MnP-type palladium monosilicide(1 1 0) slab (Pnma), 4.4 Å thick layer | r2SCAN+SOC | work function 4.8 eV
BaCuSnSb (Cmcm), (001) surface, 12.0 Å film | DFT (PBEsol) | work function 3.6 eV
Sr<sub>5</sub>AgZn<sub>4</sub>(1 0 1) slab (P4/mmm), 14.9 Å thick layer | hybrid DFT (HSE06) | work function 3.0 eV
Au<sub>5</sub>CuSn<sub>6</sub>(10-10) slab (P-31m), 12.9 Å thick layer | DFT (PBEsol) | work function 4.5 eV
PtCu<sub>3</sub>(0001) slab (P6<sub>3</sub>/mmc), 10.6 Å thick layer | DFT (r2SCAN) | work function 5.1 eV
Ti<sub>3</sub>MoRh<sub>2</sub>(10-10) slab (P-3m1), 11.3 Å thick layer | DFT (r2SCAN) | work function 3.6 eV
Ag<sub>2</sub>Te<sub>3</sub>(0 1 0) slab (Immm), 8.7 Å thick layer | hybrid DFT (HSE06) (remark: doubtful) | work function 3.8 eV
Hf<sub>2</sub>TiRh<sub>3</sub>(1 0 1) slab (P4/mmm), 8.8 Å thick layer | MS0 | work function 3.9 eV
AuCuNi<sub>3</sub>Sn<sub>2</sub>(0 1 0) slab (Cm), 7.8 Å thick layer | DFT (PBEsol) | work function 4.7 eV
Au<sub>5</sub>Cu(1 1 0) slab (P4/mmm), 6.1 Å thick layer | hybrid DFT (HSE06) | work function 4.9 eV
Ga4S3Te3 (Cm), sheet, 1 layer | HSE06+D3(BJ) (remark: doubtful) | work function 5.0 eV
NbPdZn<sub>2</sub>, slab cut parallel to the (110) plane, thickness ≈ 8 Å, indices referred to the ordered cell, Ta substituted for the outermost Nb | DFT (PBEsol) | work function 4.5 eV